Simulation summary

When RbLa₂TlSe₄ (P6̄m2, no. 187) is calculated with PET-OMAD-S (machine-learned potential) (remark: without LO-TO splitting), the top optical phonon is 166 cm⁻¹.
When Ru₅Ni₂Ge₄ (P3m1, no. 156) is calculated with MACE-MPA-0 (machine-learned potential), the volume is 14.1 Å³ per atom.